DFT results

[rev-vdW-DF2] CH3CH2I/Ru(0001) (methylcyclopentadienyl precoverage 1.9 nm⁻²), 1.59 nm² surface supercell (remark: this method missed its lab check on clean surfaces; the clean surface's cell may differ in width): E_ads − E_ads(clean surface), positive if weaker = 0.23 eV
[RPBE//rev-vdW-DF2] SiHCl3/NbSi2(10-12) (Si termination, CH3 precoverage 7.8 nm⁻²), 1.53 nm² surface supercell (remark: the same calculation in rev-vdW-DF2 missed its lab check on clean surfaces; the surface itself rearranges; an adsorbed state may be short-lived; may include a further rebuilding of the surface): E_ads − E_ads(clean surface), positive if weaker = -0.02 eV
[r²SCAN+rVV10//rev-vdW-DF2] SiH3SiH2SiH2 on the Si-terminated CoSi2(111) surface with a precoverage of 3.4 EtCp per nm², 1.49 nm² surface supercell (remark: the same calculation in rev-vdW-DF2 missed its lab check on clean surfaces; a pose with a barely broken bond is lower; an adsorbed state may be short-lived; the layer has a lower arrangement that the search missed; the clean surface was searched harder than the layer; the clean surface's cell may differ in width): E_ads − E_ads(clean surface), positive if weaker = 1.05 eV
[rev-vdW-DF2] CH3CH2I on EtCp-precovered Ir(111) (1.9 EtCp/nm²), 1.61 nm² surface supercell (remark: this method missed its lab check on clean surfaces; the clean surface's cell may differ in width): E_ads − E_ads(clean surface), positive if weaker = 0.24 eV
[rev-vdW-DF2] O adatom on Rh(211) with 1.7 MeCp per nm² preadsorbed, 1.78 nm² surface supercell (remark: this method missed its lab check on clean surfaces; the layer has a lower arrangement that the search missed; the clean surface's cell may differ in width): E_ads − E_ads(clean surface), positive if weaker = -0.02 eV